DFT results

At the r²SCAN molecular dynamics level, the recoil ejection of Cl from the surface of amorphous SiO<sub>2</sub> with free surface OH in reconstructed form, with HCl added at 0.7 per nm² (kick along the outward normal to the Cl atom, which has 1 Cl-Si bond to the surface and lies 0.33 Å below the highest atom, 1.45 nm² cell at 0 K) (remark: not checked against measurements; a learned potential made the glass) shows a threshold recoil energy E<sub>th</sub> of 6.58 eV and a recoil threshold energy normalised by the frozen-atom removal energy of 1.31.

According to HSE06, the carbon-magnesium pair (C<sub>O</sub>–Mg<sub>Hf</sub>) in baddeleyite-type hafnium dioxide (charge 0, spin 1, on the O site with 3 Hf at a mean 2.08 Å, about C1 symmetry, nucleus: Mg with 6 O at 1.99 to 2.31 Å and 1 C at 2.36 Å, part of the defect, 2.36 Å from the atom with the most spin) (remark: the ground state is unsure; the sign means little, as η is near 1) has a ²⁵Mg nuclear quadrupole coupling constant of 4.04 MHz and an EFG asymmetry (V<sub>xx</sub> − V<sub>yy</sub>)/V<sub>zz</sub> of 0.91.